Calculated properties

SnGaPt<sub>4</sub> (P4/mmm) | r2SCAN meta-GGA | density of states within about 0.4 eV of the Fermi energy: 0.324 states/eV per atom